Computed values

a-Si3N4 with 4.3 NH2/nm² and 4.3 NH/nm², reaction [C4H7O2]* + HfCl4 → Cl* + [C4H7O2]HfCl3 at a full inhibitor layer of butanoic acid (bound by nPrCOOH + NH2* → C4H7O2* + NH3; 4.3 per nm²), less one molecule per cell,, lateral cell area: 1.16 nm²
functional: rev-vdW-DF2//r2SCAN+rVV10
remark: not checked against measurements; an unconfirmed saddle; its edge-sharing tetrahedra may be unusually reactive; one patch of a glass that a learned potential made; the slab has a lower form
transition-state energy (relative to the separated reactants): 0.57 eV
activation barrier (from the adsorbed state): 1.80 eV

HBr-adsorbed MgO(100) (surface density 0.7 HBr nm⁻², no preadsorbed species), lateral cell area of 1.41 nm²
functional: r2SCAN+rVV10
mean Bader charge (added H bonded to 1 O): 0.56 e
mean H-O bond length (added H bonded to 1 O): 1.006 Å

clean Cu(111) surface, surface Cu atom (bonded to 9 Cu, and to Mo of the adsorbate; 0.1 Å below the adsorbate-free surface's top heavy atom) beside intact adsorbed MoOCl4, 1.14 nm⁻² coverage
functional: r2SCAN ΔSCF on r2SCAN+rVV10 geometries
remark: its lab check passed, but had no case like this; at best metastable, as a reacted form is lower
core-level Cu 2p3/2 binding energy (from the Fermi level, calibrated to one measured line): 932.83 eV
core-level Cu 2p3/2 binding-energy shift (relative to the substrate's own line): 0.02 eV
initial-state part of the Cu 2p3/2 shift (relative to the substrate's own line): -0.26 eV
final-state (screening) part of the Cu 2p3/2 shift (relative to the substrate's own line): 0.28 eV

monoclinic CuAl(1 1 0) surface in C2/m, No. 12, outer planes as cut: Al/Cu/Al/Al at depths of 0.0/0.4/0.8/1.3 Å, axes: 12.1 × 4.1 × 6.9 Å
functional: rev-vdW-DF2
remark: not checked against measurements; the surface reconstructs far from this termination
surface energy (at mid-range chemical potentials): 1.56 J/m²
surface energy (Al-poor limit): 1.62 J/m²
surface energy (Al-rich limit): 1.50 J/m²

OH-terminated amorphous Al2O3 (7.2 OH nm⁻²), reaction MoOF4 → MoOF3* + F* at a full inhibitor layer of bis(dimethylamino)dimethylsilane (bound by SiMe2(NMe2)2 + H* → SiC4H12N* + C2H7N; 1.8 per nm²), lateral cell area: 1.11 nm²
functional: rev-vdW-DF2//r2SCAN+rVV10
remark: not checked against measurements; one patch of a glass that a learned potential made; the slab has a lower form
reaction energy (from the separated reactants to the adsorbed products): -1.09 eV

amorphous InGaZnO_x (In/Ga/Zn molar ratio 1/1/2), O atom (neighbours In at 2.03 Å (which has 4 O), Zn at 2.13 Å (4 O), Zn at 2.13 Å (4 O), In at 2.44 Å (6 O); 2.6 Å from the defect) at an O vacancy holding one H (charge +1; as H on metal; the missing O was bonded to 3 In and 1 Zn; nearest metals Zn at 1.9 Å, In at 2.2 Å, In at 2.3 Å, In at 2.7 Å and Zn at 3.6 Å)
functional: r2SCAN
remark: not checked against measurements; a learned potential made the glass; includes a lasting rearrangement of the glass; without the cell's charged background, about 0.2 eV higher per unit of positive charge; with the core hole its sign may differ
initial-state O 1s binding-energy shift (relative to its element's mean in the defect-free film): 0.69 eV
initial-state O 1s binding-energy shift (relative to the same atom without the defect): 0.45 eV

surface reaction HI(ads) → H(ads) + I(ads) on Al/Co-terminated CoAl(110)
functional: rev-vdW-DF2
remark: the saddle is mainly another motion than the bond's breaking
I-H distance in the transition state (breaking bond): 1.69 Å
magnitude of the transition state's imaginary frequency (rigid slab): 67 cm-1
net Bader charge on the adsorbate in the transition state: 0.05 e
zero-point correction to the forward barrier: -0.02 eV

RuO4 adsorbed on an amorphous SiO2 surface carrying 4.1 F per nm², molecularly adsorbed at 0.69 per nm²
functional: ωB97M-V//r2SCAN+rVV10
remark: not checked against measurements; one small patch, and a learned potential made the glass; the surface is metastable, as it has a lower form
adsorption energy (negative if bound): -0.50 eV

the reaction Ru(C6H6)* + O* → Ru* + cyclo[CH(O)CHCHCHCHCH]* on Ru(0001)
functional: optB88-vdW//rev-vdW-DF2
remark: this method puts whole depositions too far uphill
reaction energy (each species adsorbed separately): 1.06 eV

gas-phase ion-pair formation e⁻ + SnCl2(py) → SnCl(py)⁺ + Cl⁻ + e⁻, py: pyridine
functional: ωB97M-V//ωB97X-D3(BJ)
remark: not checked against measurements
thermochemical threshold energy at 0 K: 6.26 eV

yttrium-doped tetragonal HfO2 (space group P42/nmc) with Y on 6.25% of its cation sites and compensating vacancies on 1.56% of its O sites, polar-phase (111) in-plane lattice, ε∥ = 0%, this phase in its lowest-energy epitaxial orientation, single quasirandom Hf30Y2O63 supercell
functional: r2SCAN+rVV10
remark: not checked against measurements; the tetragonal cell is distorted, and is tetragonal only on average
computed band gap (counting any defect levels): 4.97 eV

monoclinic HfZrO4 in Pc, No. 7, Si atom occupying a Hf lattice site adjacent to interstitial O, atomically ordered alloy, global-minimum geometry for each charge state q
functional: DD-r2SCAN
remark: not checked against measurements
lowest principal value of the elastic dipole (positive if it expands the crystal) (charge 0): -2.0 eV
middle principal value of the elastic dipole (positive if it expands the crystal) (charge 0): 4.8 eV
highest principal value of the elastic dipole (positive if it expands the crystal) (charge 0): 14.1 eV

zero-bias junction of w-AlN(0001) with O-terminated IrO2(101) on both sides, 8 cation planes thick, rutile IrO2 strained to fit the film, single domain, polarized from bottom to top, with one N moved from the film's outermost layer into the electrode at the top interface, one per 50 Å², neutral cell, planes counted from the interface that the polarization points away from
functional: r2SCAN+rVV10
remark: not checked against measurements; an electrode reconstructed; the vacancy moved or changed its form; the defect is spread over several sites
defect-induced band shift relative to the Fermi level in cation plane 1: -0.06 eV
defect-induced band shift relative to the Fermi level in cation plane 2: -0.13 eV
defect-induced band shift relative to the Fermi level in cation plane 3: -0.24 eV
defect-induced band shift relative to the Fermi level in cation plane 4: -0.35 eV
defect-induced band shift relative to the Fermi level in cation plane 5: -0.46 eV
defect-induced band shift relative to the Fermi level in cation plane 6: -0.52 eV

the reaction Al(Me-amd)(CH3)2* → Al(CH3)2* + Me-amd* on Rh(111), Me-amd: N,N'-dimethylacetamidinate
functional: rev-vdW-DF2
Al-N distance in the transition state (breaking bond): 2.77 Å
magnitude of the transition state's imaginary frequency (rigid slab): 131 cm-1
net Bader charge on the adsorbate in the transition state: 0.66 e
zero-point correction to the forward barrier: -0.04 eV

the gas-phase dissociative electron attachment e⁻ + GeCl2(C2H4) → GeCl(C2H4) + Cl⁻
functional: PBE0-D3(BJ)//ωB97X-D3(BJ)
remark: not checked against measurements
thermochemical threshold energy at 0 K: 0.02 eV

Mo substituting for Cu at the (101)[010] symmetric tilt grain boundary in θ-CuAl2, 1.08 solute atoms per nm²
functional: RPBE
remark: not checked against measurements; a lower structure of the clean boundary exists; the functionals disagree on the sign
segregation energy from the same sort of site in bulk CuAl2 (negative if bound) (most stable site): -0.01 eV

3C-SiC, Zn atom occupying a Si lattice site, chemical potentials referenced to the elemental phases
functional: rev-vdW-DF2 with HSE06 band edges
remark: not checked against measurements
formation energy with Fermi level in mid gap: 4.47 eV
most stable charge with Fermi level in mid gap: -1 e

gaseous Al(CF3)3, name: tris(trifluoromethyl)aluminium
functional: B2GP-PLYP-D3(BJ)//ωB97X-D3(BJ)
vertical ionization energy: 12.01 eV

elementary step *N(CH3)2 → *CH3NCH2 + *H on the Si/Ti-terminated (131) facet of TiSi2 (C54 structure, a < b < c)
functional: harmonic transition-state theory on r2SCAN+rVV10//rev-vdW-DF2
remark: the same calculation in rev-vdW-DF2 missed its lab check on barriers
log10 of the forward rate constant in s⁻¹ (200 °C): 1.7
log10 of the forward rate constant in s⁻¹ (300 °C): 3.4
log10 of the forward rate constant in s⁻¹ (400 °C): 4.6
log10 of the backward rate constant in s⁻¹ (300 °C, per site at unit coverages): 3.8

the reaction NH2* + O* → NH* + OH* on Ni/Si-terminated NiSi(010) (axes b < a < c)
functional: harmonic transition-state theory on RPBE//rev-vdW-DF2
log10 of the forward rate constant in s⁻¹ (200 °C, per site at unit coverages): 3.8
log10 of the forward rate constant in s⁻¹ (300 °C, per site at unit coverages): 5.4
log10 of the forward rate constant in s⁻¹ (400 °C, per site at unit coverages): 6.5
log10 of the backward rate constant in s⁻¹ (300 °C, per site at unit coverages): 5.9

the gas-phase reaction AsF3 + NH3 → AsF2(NH2) + HF
functional: ωB97M(2)//PBE0-D3(BJ)
remark: not checked against measurements
reaction enthalpy at 298 K: 44.4 kJ/mol

amorphous InGaZnO4, O atom (bonded to 1 In, 1 Ga and 2 Zn; 3.53 Å from the defect) at interstitial H (charge +1; as a hydroxyl; nearest metals Ga at 2.5 Å, Zn at 2.6 Å, Zn at 2.7 Å, In at 2.7 Å and Zn at 3.1 Å)
functional: r2SCAN
remark: not checked against measurements; a learned potential made the glass; without the cell's charged background, about 0.2 eV higher per unit of positive charge; with the core hole its sign may differ
initial-state O 1s binding-energy shift (relative to its element's mean in the defect-free film): 0.02 eV
initial-state O 1s binding-energy shift (relative to the same atom without the defect): 0.10 eV

ZrO2 in the polar orthorhombic Pca2_1 structure with Al replacing 6.25% and Ce replacing 3.12% of the cations, charge-balanced by vacancies on 1.56% of the O sites, cell and ions relaxed to zero stress, single Zr29Al2CeO63 SQS cell, single-domain state, 1 along the long axis, 3 along P measured from the fluorite phase
functional: LDA
remark: not checked against measurements
elastic constant C44: 77 GPa
elastic constant C55: 66 GPa
elastic constant C66: 106 GPa

clean (100)-oriented TiN surface, reaction [C4H9S]* + HfCl4 → Cl* + [C4H9S]HfCl3 at a full inhibitor layer of butanethiol (bound by BuSH → C4H9S* + ½ H2; 5.6 per nm²), less one molecule per cell,, at a gas pressure of 10 Pa, in a 1.78 nm² simulation cell
functional: transition-state theory on optB88-vdW//r2SCAN+rVV10
remark: not checked against measurements; from a constrained structure, not a true saddle; the constraint may raise the top; the products lie above the transition state; the reference layer relaxed to a lower form; with estimated vibrations
Arrhenius activation energy of the reaction from the adsorbed state (250 °C): 0.99 eV
log10 of the rate constant of the reaction from the adsorbed state in s⁻¹ (250 °C): 2.1
log10 of the reaction probability per collision (250 °C): -11.2